Computed values

## Be4GeTe5 in P3m1, trigonal
HSEsol results
volume: 23 Å³/atom

## NaLiBaGaAlO2N2 in P2/m, monoclinic
DFT-r2SCAN results
volume: 13 Å³/atom

## Ag2Au2SiSe4 in C2, monoclinic, temperature: 900, bands: hse06, carriers: holes, doping: 19
strained cells' stresses (r2SCAN+rVV10) results
longitudinal modulus, as AMSET was given it: 59 GPa

## rhodium dioxide (RhO2) in I4/m, tetragonal
r2SCAN+rVV10 results
highest plasma frequency: 1.43 eV
ratio of the highest to the middle plasma frequency: 1.8